First-principles data

crystal  case  method  remark  result
the reaction (CH3)2NNH2* → N(CH3)2* + NH2* on Rh(111) precovered with 1.3 hfac per nm²  1.57 nm² cell, hfac: hexafluoroacetylacetonate  harmonic transition-state theory on optB88-vdW//rev-vdW-DF2  the same calculation in rev-vdW-DF2 missed its lab check on clean surfaces' barriers; may be too fast, as any rise to the separated fragments isn't counted  log10 of the forward rate coefficient in s⁻¹ at 200 °C 9.3; log10 of the forward rate coefficient in s⁻¹ at 300 °C 10.1; log10 of the forward rate coefficient in s⁻¹ at 400 °C 10.8
OCHCH2CO(ads) → CHCH2CO(ads) + O(ads) on the Ir(100) surface  -  harmonic transition-state theory on rev-vdW-DF2  this method missed its lab check on barriers  log10 of the forward rate coefficient in s⁻¹ at 200 °C 6.6; log10 of the forward rate coefficient in s⁻¹ at 300 °C 7.7; log10 of the forward rate coefficient in s⁻¹ at 400 °C 8.5; 300 °C reverse rate constant per site at unit coverages, log10(k/s⁻¹) 5.0
CH3CH(CH3)OH(ads) → CH3C(CH3)OH(ads) + H(ads) on Mo(110) at a (CH3)3CN precoverage of 2.9 nm⁻²  1.75 nm² cell  harmonic transition-state theory on optB88-vdW//rev-vdW-DF2  the same calculation in rev-vdW-DF2 missed its lab check on clean surfaces' barriers; may be too fast, as any rise to the separated fragments isn't counted  log10 of the forward rate coefficient in s⁻¹ at 200 °C -1.4; log10 of the forward rate coefficient in s⁻¹ at 300 °C 0.9; log10 of the forward rate coefficient in s⁻¹ at 400 °C 2.6; log10 γ (reaction probability per gas-phase collision with the surface, no blocking by the layer, 300 °C) -11.0